DFT results

formula, system, method, remark, E_q − ½(E_(q−1) + E_(q+1)) (> 0: charge state q never stable) [eV]
amorphous InGaZnO4, "O vacancy (charge +1; the missing O was bonded to 1 In, 1 Ga and 1 Zn; nearest metals Zn at 1.9 Å, Ga at 2.0 Å, In at 2.6 Å, Ga at 2.6 Å and In at 2.9 Å)", HSE, not checked against measurements; a learned potential made the glass; it may ionize in a larger cell, 0.54